Simulation summary

Calculations on gaseous Mo(allyl)(CO)2⁺ (singlet, cation of: (allyl)dicarbonylmolybdenum) with PBE0-D3(BJ)//ωB97X-D3(BJ) yield a singlet–triplet splitting ΔEST (triplet minus singlet, no ZPE) of 0.35 eV. With ωB97M-V//ωB97X-D3(BJ), we obtain for gaseous Pd(O2CH)⁻ (singlet, rearranged, anion of: (formato)palladium) a singlet–triplet splitting ΔEST (triplet minus singlet, no ZPE) of 0.63 eV. Calculations on gaseous MoMe(CO)3⁺ (singlet, cation of: tricarbonyl(methyl)molybdenum) with ωB97M-V//ωB97X-D3(BJ) yield a singlet–triplet splitting ΔEST (triplet minus singlet, no ZPE) of 0.23 eV. Calculations on gaseous Zr(NH2)2 (name: diamidozirconium) with B2GP-PLYP-D3(BJ)//ωB97X-D3(BJ) (remark: a ground state's spin is unsure) yield a singlet–triplet splitting ΔEST (triplet minus singlet, no ZPE) of 0.00 eV. With PBE0-D3(BJ)//ωB97X-D3(BJ), we obtain for gaseous Pd(O2CH)⁺ (singlet, cation of: (formato)palladium) a singlet–triplet splitting ΔEST (triplet minus singlet, no ZPE) of 0.23 eV. With PBE0-D3(BJ)//ωB97X-D3(BJ), we obtain for gaseous Co(CO)2⁻ (singlet, anion of: dicarbonylcobalt) (remark: a ground state's spin is unsure) a singlet–triplet splitting ΔEST (triplet minus singlet, no ZPE) of 0.12 eV. Calculations on gaseous Hf(MeCp)(NMe2) (name: (dimethylamido)(methylcyclopentadienyl)hafnium) with PBE0-D3(BJ)//ωB97X-D3(BJ) (remark: a ground state's spin is unsure) yield a singlet–triplet splitting ΔEST (triplet minus singlet, no ZPE) of 0.05 eV. With B2GP-PLYP-D3(BJ)//ωB97X-D3(BJ), we obtain for gaseous Rh(N2)⁻ (singlet, anion of: (dinitrogen)rhodium) a singlet–triplet splitting ΔEST (triplet minus singlet, no ZPE) of 0.64 eV. With ωB97M-V//ωB97X-D3(BJ), we obtain for gaseous Rh(C4H6)⁻ (singlet, anion of: (butadiene)rhodium) (remark: a ground state's spin is unsure) a singlet–triplet splitting ΔEST (triplet minus singlet, no ZPE) of 0.05 eV. With PBE0-D3(BJ)//ωB97X-D3(BJ), we obtain for gaseous Zn(MeCp)⁺ (singlet, cation of: (methylcyclopentadienyl)zinc) a singlet–triplet splitting ΔEST (triplet minus singlet, no ZPE) of 0.20 eV. Calculations on gaseous PFCl⁻ (singlet, anion of: chlorofluorophosphorus) with r2SCAN-D4//ωB97X-D3(BJ) yield a singlet–triplet splitting ΔEST (triplet minus singlet, no ZPE) of 0.22 eV. With r2SCAN-D4//ωB97X-D3(BJ), we obtain for gaseous ScH2⁻ (singlet, anion of: scandium dihydride) a singlet–triplet splitting ΔEST (triplet minus singlet, no ZPE) of 0.13 eV. Calculations on gaseous TiF3(NH3)⁻ (singlet, in loosely held pieces, anion of: amminetrifluorotitanium) with ωB97M-V//ωB97X-D3(BJ) (remark: a ground state's spin is unsure; spin-contaminated) yield a singlet–triplet splitting ΔEST (triplet minus singlet, no ZPE) of 0.09 eV. With r2SCAN-D4//ωB97X-D3(BJ), we obtain for gaseous NF2⁻ (singlet, anion of: nitrogen difluoride) a singlet–triplet splitting ΔEST (triplet minus singlet, no ZPE) of 0.06 eV. Calculations on gaseous YCp (name: (cyclopentadienyl)yttrium) with PBE0-D3(BJ)//ωB97X-D3(BJ) (remark: a ground state's spin is unsure) yield a singlet–triplet splitting ΔEST (triplet minus singlet, no ZPE) of 0.11 eV. Calculations on gaseous WF3⁺ (singlet, cation of: tungsten trifluoride) with B2GP-PLYP-D3(BJ)//ωB97X-D3(BJ) (remark: a ground state's spin is unsure) yield a singlet–triplet splitting ΔEST (triplet minus singlet, no ZPE) of -0.05 eV. With r2SCAN-D4//ωB97X-D3(BJ), we obtain for gaseous HfFCl (name: chlorofluorohafnium) a singlet–triplet splitting ΔEST (triplet minus singlet, no ZPE) of 0.24 eV. Calculations on gaseous Rh(O)H2⁻ (singlet, anion of: dihydridooxorhodium) with ωB97M-V//ωB97X-D3(BJ) yield a singlet–triplet splitting ΔEST (triplet minus singlet, no ZPE) of 0.18 eV. Calculations on gaseous HfF(NH3)⁺ (singlet, cation of: amminefluorohafnium) with PBE0-D3(BJ)//ωB97X-D3(BJ) yield a singlet–triplet splitting ΔEST (triplet minus singlet, no ZPE) of 0.15 eV. With B2GP-PLYP-D3(BJ)//ωB97X-D3(BJ), we obtain for gaseous PtO(OH)⁺ (singlet, cation of: hydroxooxoplatinum) (remark: the triplet is spin-contaminated, so the true gap may differ much) a singlet–triplet splitting ΔEST (triplet minus singlet, no ZPE) of 1.54 eV. Calculations on gaseous IrO(OH)2⁺ (singlet, cation of: dihydroxooxoiridium) with ωB97M-V//ωB97X-D3(BJ) yield a singlet–triplet splitting ΔEST (triplet minus singlet, no ZPE) of 0.36 eV. Calculations on gaseous ZrCl2(NEtMe)⁻ (singlet, anion of: dichloro(ethylmethylamido)zirconium) with ωB97M-V//ωB97X-D3(BJ) yield a singlet–triplet splitting ΔEST (triplet minus singlet, no ZPE) of 0.21 eV. Calculations on gaseous CrO2Br⁺ (singlet, cation of: bromodioxochromium) with r2SCAN-D4//ωB97X-D3(BJ) (remark: a ground state's spin is unsure) yield a singlet–triplet splitting ΔEST (triplet minus singlet, no ZPE) of 1.11 eV. Calculations on gaseous RuOBr2 (name: dibromooxoruthenium) with r2SCAN-D4//ωB97X-D3(BJ) (remark: a ground state's spin is unsure) yield a singlet–triplet splitting ΔEST (triplet minus singlet, no ZPE) of -0.03 eV. Calculations on gaseous Ru(C2H4)(CO) (name: carbonyl(ethylene)ruthenium) with PBE0-D3(BJ)//ωB97X-D3(BJ) (remark: a ground state's spin is unsure) yield a singlet–triplet splitting ΔEST (triplet minus singlet, no ZPE) of 0.13 eV. Calculations on gaseous HfCp(OMe) (name: (cyclopentadienyl)(methoxo)hafnium) with r2SCAN-D4//ωB97X-D3(BJ) yield a singlet–triplet splitting ΔEST (triplet minus singlet, no ZPE) of 0.03 eV. With PBE0-D3(BJ)//ωB97X-D3(BJ), we obtain for gaseous TaCl3(OMe)⁻ (singlet, anion of: trichloro(methoxo)tantalum) a singlet–triplet splitting ΔEST (triplet minus singlet, no ZPE) of 0.11 eV. Calculations on gaseous IrOF2⁺ (singlet, cation of: difluorooxoiridium) with ωB97M-V//ωB97X-D3(BJ) yield a singlet–triplet splitting ΔEST (triplet minus singlet, no ZPE) of 0.33 eV. Calculations on gaseous LaCl2⁻ (singlet, anion of: lanthanum dichloride) with r2SCAN-D4//ωB97X-D3(BJ) yield a singlet–triplet splitting ΔEST (triplet minus singlet, no ZPE) of 0.14 eV. With PBE0-D3(BJ)//ωB97X-D3(BJ), we obtain for gaseous P(NMe2) (name: (dimethylamido)phosphorus) a singlet–triplet splitting ΔEST (triplet minus singlet, no ZPE) of 0.05 eV. With B2GP-PLYP-D3(BJ)//ωB97X-D3(BJ), we obtain for gaseous Sc(OH)2⁻ (singlet, anion of: dihydroxoscandium) a singlet–triplet splitting ΔEST (triplet minus singlet, no ZPE) of 0.74 eV. With r2SCAN-D4//ωB97X-D3(BJ), we obtain for gaseous PtBr(CO)⁺ (singlet, cation of: bromo(carbonyl)platinum) a singlet–triplet splitting ΔEST (triplet minus singlet, no ZPE) of 0.49 eV.